{"formula": "indium titanium oxide In2TiO5", "sg": "No. 62", "case": "carriers: electrons", "xc": "HSE06 with spin-orbit coupling where it matters, at 300 K", "density-of-states mass of the electrons in HSE06 [mₑ]": 0.32}
{"formula": "strontium indium arsenide SrIn2As2", "sg": "No. 194", "xc": "HSE06 with spin-orbit coupling where it matters, at 300 K", "density-of-states mass of the electrons in HSE06 [mₑ]": 0.04}
{"formula": "2H-MoTe2", "xc": "HSE06", "density-of-states mass of the electrons in HSE06 [mₑ]": 1.74, "complexity factor of the electrons in HSE06": 6, "electron mass in HSE06, in the lightest direction [mₑ]": 0.52, "electron mass in HSE06, in the heaviest direction [mₑ]": 0.53, "least vertical distance from the electrons' band to the next, near its edge, in HSE06 [eV]": 0.06, "assured complexity factor of the electrons in HSE06": 6}
{"formula": "zinc indium tin phosphide ZnIn2SnP4", "sg": "No. 82", "xc": "HSE06 with spin-orbit coupling where it matters, at 300 K", "density-of-states mass of the electrons in HSE06 [mₑ]": 0.10}
{"formula": "SiSe", "sg": "No. 12", "xc": "HSE06 with spin-orbit coupling where it matters, at 300 K", "density-of-states mass of the electrons in HSE06 [mₑ]": 0.45}
{"formula": "ZnInON", "sg": "No. 29", "xc": "HSE06 with spin-orbit coupling where it matters, at 300 K", "density-of-states mass of the electrons in HSE06 [mₑ]": 0.14}
{"formula": "MoOF3", "sg": "Cmcm", "xc": "HSE06 with spin-orbit coupling where it matters, at 300 K", "remark": "without spin-orbit coupling", "density-of-states mass of the electrons in HSE06 [mₑ]": 2.57}
{"formula": "TlSrCl3", "sg": "Cmcm", "xc": "HSE06 with spin-orbit coupling where it matters, at 300 K", "density-of-states mass of the electrons in HSE06 [mₑ]": 0.62}
{"formula": "Tl2BeCl4", "sg": "P21/m", "xc": "HSE06 with spin-orbit coupling where it matters, at 300 K", "density-of-states mass of the electrons in HSE06 [mₑ]": 0.98}
{"formula": "SbF3", "sg": "Ama2", "xc": "HSE06 with spin-orbit coupling where it matters, at 300 K", "density-of-states mass of the electrons in HSE06 [mₑ]": 4.62}
{"formula": "BeCdGe2As4", "sg": "No. 82", "xc": "HSE06 with spin-orbit coupling where it matters, at 300 K", "density-of-states mass of the electrons in HSE06 [mₑ]": 0.36}
{"formula": "indium arsenide InAs", "sg": "No. 136", "xc": "HSE06 with spin-orbit coupling where it matters, at 300 K", "density-of-states mass of the electrons in HSE06 [mₑ]": 0.04}
{"formula": "ZnCN2", "sg": "I-42d", "xc": "HSE06 with spin-orbit coupling where it matters, at 300 K", "density-of-states mass of the electrons in HSE06 [mₑ]": 0.78}
{"formula": "SbCl5", "sg": "No. 194", "xc": "HSE06 with spin-orbit coupling where it matters, at 300 K", "density-of-states mass of the electrons in HSE06 [mₑ]": 0.47}
{"formula": "delafossite AgInO2", "sg": "R-3m", "xc": "HSE06", "density-of-states mass of the electrons in HSE06 [mₑ]": 0.33, "complexity factor of the electrons in HSE06": 1, "electron mass in HSE06, in the lightest direction [mₑ]": 0.27, "electron mass in HSE06, in the heaviest direction [mₑ]": 0.37, "assured complexity factor of the electrons in HSE06": 1, "assured density-of-states mass of the electrons in HSE06 [mₑ]": 0.33}
{"formula": "In5P3S3", "sg": "No. 25", "xc": "HSE06 with spin-orbit coupling where it matters, at 300 K", "density-of-states mass of the electrons in HSE06 [mₑ]": 0.16}